DFT results

Calculations on SrRhCuP2 [P4/nmm] with r2SCAN yield a calculated band gap E_g of 0.00 eV.